Calculated properties

[DFT-PBE] hexagonal AlCu in P63/mmc, point defect Au_Cu, site fraction 1/18 (remark: doubtful): density of states within about 0.4 eV of the Fermi level = 0.234 states/eV per atom